| Formula | System | Method | Remark | Isotropic HFCC (1H) of the atom with the largest spin population, charge state 0 [MHz] |
|---|---|---|---|---|
| interface-adjacent H interstitial at the coherent Al0.25Ga0.75N/GaN(0001) heterointerface | 2.5 Å into the Al0.25Ga0.75N from interface 1, the Ga face, (0001), of GaN against Al0.25Ga0.75N, bonded to 1 Ga + 1 N at charge +1, bonded to 1 Al + 2 Ga at charge -1 | HSE06 hybrid DFT | one site in one model; this method missed its lab check | 1184.1 |
| hydrogen interstitial close to the amorphous Al2O3/amorphous InGa3Zn2O8 interface | amorphous InGa3Zn2O8 layer, 1.3 Å away from interface 2, bonded to 1 oxygen when the charge is +1, and to 1 gallium and 1 indium when it is -1 | HSE06 hybrid DFT | one site in one model; this method missed its lab check | 1357.4 |
| H_i in the interfacial region of Si2N2O on Si(001) | 4.5 Å from interface 2 in a-Si2N2O, bonded to 1 N for q = +1 and to 2 Si for q = -1 | HSE06 hybrid DFT | one site in one model; this method missed its lab check | 1171.9 |
| interstitial H near the interface of Al2O3 on GaN(0001) | 5.1 Å into the GaN from interface 2, the N face, (000-1), of GaN against Al2O3, bonded to 1 N at charge +1, bonded to 3 Ga at charge -1 | HSE06 hybrid DFT | one site in one model; this method missed its lab check | 1179.6 |
| interstitial H near the interface of amorphous Al2O3 on amorphous InGaZn4O7 | 1.5 Å into the amorphous Al2O3 from interface 2, bonded to 1 O at charge +1, bonded to 2 Al at charge -1 | HSE06 hybrid DFT | one site in one model; this method missed its lab check | 796.9 |